First-principles data

TbAgAs2 [Pnma] / r²SCAN / V$_{zz}$ at the Ag nucleus: 0.32 ×10²¹ V/m² / Ag quadrupolar asymmetry parameter η$_Q$: 0.45
HfV$_6$P$_4$ (hafnium vanadium phosphide) [P-6m2, no. 187] / r²SCAN / atomic volume: 13.5 Å³ per atom